- Hf5Si3 (P6_3/mcm), Fe on the Si site, 8.33% Fe substitution: LDA DOS within ~0.4 eV of E_F 0.634 states/eV per atom, spin polarisation in the vicinity of the Fermi level -0.21 %, total magnetic moment per cell 0.203 μB, largest local spin magnetic moment μ_spin 0.179 μB
- CuPS (Pnma), (010) facet, 8.8 Å thick: MS-PBEl (remark: doubtful: it includes the strain energy of another functional's geometry) surface formation energy 0.36 J m-2
- PbSnGe3Si (Cm): r2SCAN E_form 0.15 eV per atom
- Co2Sn3 (P63/mmc), (0001) surface, 12.6 Å film: HSE06 WF 4.28 eV
- SnGa2CuCa (C2): r2SCAN a 6.053 Å, b 11.25 Å, lattice parameter c 4.270 Å, density ρ 5.870 g/cc, average distance from each atom to its closest neighbor 2.687 Å, average bond length from Sn to its 5 closest atoms 2.685 Å
- Ni3Ti5 (P4/mmm), Mn on the Ti site (14-fold site), 1 of 20 replaced: r2SCAN DOS within ~0.4 eV of E_F 0.986 states/eV per atom
- Cu2Ni2Co (C2): r2SCAN mean atomic volume 10.9 Å^3/atom
- CaIr2GaSi (P4/nmm), (100) surface, 6.2 Å film: PBEsol DOS within ~0.2 eV of E_F 0.420 states/eV per atom